Co$_{5}$PdNi$_{2}$ [R3m] by DFT-PBEsol -> DOS near E$_{F}$ (about ±0.2 eV) 1.200 states/eV per atom, electron spin polarization in an energy window around E$_{F}$ -72.47 %, largest local magnetic moment (spin contribution) 1.773 Bohr magnetons
bismuth monotelluride [Fm-3m], +1.5% biaxial strain in the (001) plane, other dimensions held by PBEsol+SOC -> DOS near E$_{F}$ (about ±0.2 eV) 0.571 states/eV per atom, average Fermi velocity 10.25 10⁵ m/s
CaRuPb2O6 [R-3], +4.5% uniaxial strain along [1-100] by DFT-r2SCAN -> DOS near E$_{F}$ (about ±0.2 eV) 0.210 states/eV per atom, electron spin polarization in an energy window around E$_{F}$ 98.45 %, largest local magnetic moment (spin contribution) 1.318 Bohr magnetons, total energy per atom referenced to zero strain 8.580 meV/atom, stress along the uniaxial loading direction (positive for tension) 4.200 GPa
MgIrRuCoC [Pmmm] by DFT-HSE06 -> DOS near E$_{F}$ (about ±0.2 eV) 0.301 states/eV per atom, Voigt–Reuss–Hill shear modulus 152.1 GPa, isotropic Young's modulus in the Voigt–Reuss–Hill (VRH) scheme 379.6 GPa, Poisson's ratio (Voigt–Reuss–Hill average) 0.248, polycrystalline longitudinal sound velocity 6.512 km s⁻¹, polycrystalline shear wave velocity 3.772 km s⁻¹
V3Mo2Cr4 [P-3m1], +4.5% shear strain between [1-100] and [11-20] by vdW-DF2 -> DOS near E$_{F}$ (about ±0.2 eV) 0.606 states/eV per atom
Cd$_{6}$Si$_{2}$NF [Fm-3m] by LAK -> DOS near E$_{F}$ (about ±0.2 eV) 0.277 states/eV per atom
MoCo$_{2}$Ni [I4/mmm] by TASK -> DOS near E$_{F}$ (about ±0.2 eV) 1.088 states/eV per atom, average Fermi velocity 2.422 10⁵ m/s
CoCu$_{2}$AuIn$_{2}$ [P-4m2] by DFT-r2SCAN -> DOS near E$_{F}$ (about ±0.2 eV) 0.439 states/eV per atom
Ta$_{2}$AlC [P6$_{3}$/mmc], at 15 GPa by DFT (LDA) -> DOS near E$_{F}$ (about ±0.2 eV) 0.310 states/eV per atom
RuZrNbN$_{2}$ [R3m] by DFT-PBEsol -> DOS near E$_{F}$ (about ±0.2 eV) 0.554 states/eV per atom
Ag$_{3}$Al$_{5}$ [Pmmm] by MS-PBEl -> DOS near E$_{F}$ (about ±0.2 eV) 0.323 states/eV per atom
B2 NiMn, +2% uniaxial strain along [001] by DFT-r2SCAN -> DOS near E$_{F}$ (about ±0.2 eV) 0.484 states/eV per atom, average Fermi velocity 4.443 10⁵ m/s, electron spin polarization in an energy window around E$_{F}$ -33.28 %, largest local magnetic moment (spin contribution) 3.864 Bohr magnetons, total energy per atom referenced to zero strain 1.089 meV/atom, stress along the uniaxial loading direction (positive for tension) 0.893 GPa
Mo$_{3}$Ru$_{2}$ [R-3m] by LDA (VWN) -> DOS near E$_{F}$ (about ±0.2 eV) 0.844 states/eV per atom
Zr$_{2}$GeBiTe$_{2}$ [P-4m2] by r²SCAN+D3(BJ) -> DOS near E$_{F}$ (about ±0.2 eV) 0.318 states/eV per atom
Sn3Te2Se [R32] by DFT-PBEsol -> DOS near E$_{F}$ (about ±0.2 eV) 0.369 states/eV per atom, Voigt–Reuss–Hill shear modulus 14.55 GPa, isotropic Young's modulus in the Voigt–Reuss–Hill (VRH) scheme 39.30 GPa, C$_{11}$ 48.00 GPa, C$_{12}$ 32.17 GPa, C$_{13}$ 37.03 GPa
BaCu$_{2}$SnGe [I4mm], +2.4% biaxial strain in the (001) plane by optB88-vdW -> DOS near E$_{F}$ (about ±0.2 eV) 0.427 states/eV per atom